Simulation summary

[r²SCAN+rVV10] La4ZnSb2 [I-42d]: average formation energy E_f for a vacancy set = 1.72 eV
[DFT (r2SCAN)] Rh7PdZn6Te [P3m1], (0001) surface: adsorption energy of intact H2 (r²SCAN) = -0.87 eV
[r²SCAN+rVV10] Na2MgSnSe4 [P4/nbm]: area-weighted mean surface energy from the Wulff construction = 0.36 J/m^2, percentage of total facet area from the dominant form in the equilibrium morphology = 38 %, flatness of the crystal's equilibrium form = 1, elongation of the equilibrium morphology = 2.66, Wulff crystal sphericity = 0.85, formation energy ΔE_f for a 5 nm crystallite = -0.960 eV/atom
[DFT (r2SCAN)] trigonal potassium hafnium nitride (K3Hf6N8) [#162]: cell volume per atom = 14.8 Å³ per atom
[r²SCAN+rVV10] Sr3Po2Br2 [R-3m]: cell volume per atom = 36.9 Å³ per atom
[DFT (PBEsol)] hexagonal Hf5Si3N [#193], (11-22)-oriented surface: surface energy = 2.17 J/m^2
[hybrid DFT (HSE06)] joegoldsteinite (Cr2MnS4): calculated energy gap = 2.20 eV
[DFT (r2SCAN)] orthorhombic tungsten aluminum germanide (WAlGe) [#43] (remark: with spin-orbit coupling): decomposition energy (negative if stable) = 45 meV/atom
[DFT (r2SCAN)] orthorhombic erbium sulfide (Er2S3) [#62] (remark: 4f moments left out): net magnetization = 0.00 μB per atom
[DFT (PBEsol)] trigonal sodium copper rhodium oxide (NaCu6Rh9O18) [#157], compare: mixture: volume calculated with the PBEsol functional = 12.09 Å³ per atom, PBEsol formation enthalpy ΔH_f at 0 K = -0.736 eV/atom, maximum atomic moment m_max at the PBEsol level = 0.12 Bohr magnetons
[DFT (r2SCAN)] orthorhombic intermetallic MnNi3Al4 [#65], (110)-oriented surface: surface energy = 1.79 J/m^2
[rev-vdW-DF2] rhombohedral BSe [#160]: cell volume per atom = 16.3 Å³ per atom